Calculated properties

1. tetragonal Ca5Bi2O2 [P4/mmm, no. 123]: PBEsol hole mass (harmonic mean over directions) 0.175 m_e, shear modulus (Hill average) 34.40 GPa, Young's modulus (Hill average) 85.30 GPa, elastic constant C11 89.53 GPa, elastic constant C12 53.67 GPa, elastic constant C13 25.18 GPa
2. MgGeS2 [R-3m]: PBEsol hole mass (harmonic mean over directions) 0.770 m_e, shear modulus (Hill average) 45.50 GPa, Young's modulus (Hill average) 113.5 GPa, elastic constant C11 135.1 GPa, elastic constant C12 42.32 GPa
3. KVOBr3Cl [P1]: r²SCAN (remark: doubtful) hole mass (harmonic mean over directions) 2.169 m_e
4. tetragonal Ba2ZrPbO6 [I4/m, no. 87]: PBEsol (remark: doubtful) hole mass (harmonic mean over directions) 2.670 m_e
5. triclinic HgTlAlSeTe3 [P1, no. 1]: r²SCAN+D3(BJ)-ATM hole mass (harmonic mean over directions) 0.244 m_e
6. trigonal Cs6Te2SeS [P3, no. 143]: r²SCAN hole mass (harmonic mean over directions) 1.408 m_e
7. HfZr2SiO8 [I-42m]: PBEsol hole mass (harmonic mean over directions) 2.017 m_e, shear modulus (Hill average) 48.23 GPa, Young's modulus (Hill average) 135.2 GPa, elastic constant C11 376.4 GPa, elastic constant C12 218.1 GPa, elastic constant C13 131.8 GPa
8. tetragonal LiAg2SO4F [P-42m, no. 111]: TPSS hole mass (harmonic mean over directions) 1.296 m_e
9. rhombohedral RbAsTe2 [R3m, no. 160]: TPSS hole mass (harmonic mean over directions) 0.788 m_e
10. CaSn2Br6 [R-3m]: SOGGA hole mass (harmonic mean over directions) 1.966 m_e
11. tetragonal Sr2ZnS2F2 [P-4m2, no. 115]: LDA (remark: doubtful) hole mass (harmonic mean over directions) 0.900 m_e
12. tetragonal BeHgS2 [P-4m2, no. 115]: r²SCAN hole mass (harmonic mean over directions) 0.359 m_e
13. cubic ZnY2O4 [Fd-3m, no. 227]: PBEsol hole mass (harmonic mean over directions) 1.023 m_e, shear modulus (Hill average) 63.28 GPa, Young's modulus (Hill average) 163.2 GPa, elastic constant C11 206.8 GPa, elastic constant C12 90.58 GPa
14. trigonal Rb2NaRhBr6 [P-3m1, no. 164]: TASK hole mass (harmonic mean over directions) 3.778 m_e
15. tetragonal Al5P2As2Sb [I-4m2, no. 119]: LDA (remark: doubtful) hole mass (harmonic mean over directions) 0.422 m_e
16. orthorhombic RbNaTiO3 [Cmcm, no. 63]: LDA (remark: doubtful) hole mass (harmonic mean over directions) 2.154 m_e